Simulation summary

BEEF-vdW run on MgZn2S2Te (Imm2) finished: hole effective mass mh* harmonically averaged over directions = 0.628 m_0
DFT (r2SCAN) run on YAgHfS4 (Imma) finished: hole effective mass mh* harmonically averaged over directions = 0.439 m_0